Simulation summary

| crystal | system | method | shortest Br-F distance (center to ligand) [Å] | longest Br-F distance (center to ligand) [Å] | smallest F-Br-F angle [degrees] | largest F-Br-F angle [degrees] |
|---|---|---|---|---|---|---|
| gaseous BrF5 | name: bromine pentafluoride | ωB97X-D3(BJ) | 1.706 | 1.763 | 84 | 169 |